First-principles data

La3Pt2NiIn3 [P-62m, #189] | PET-OMat-S (machine-learned potential) | formation energy from the elements -0.85 eV/atom